Simulation summary

cubic SrTiO3 (Pm-3m) with Zr on 12.5% of the Ti sites (2.1×10²¹ cm⁻³) (periodic array of neutral dopants, at the undoped r2SCAN lattice, site symmetry m-3m) was studied in r²SCAN (remark: not checked against measurements; forms that distort the whole host were lower), where its mean nearest-neighbour distance of zirconium equals 2.023 Å, its displacement of the Zr atom from its ideal lattice site equals 0.00 Å and its mean nearest-neighbour distance at the substitution site in the pristine host equals 1.953 Å.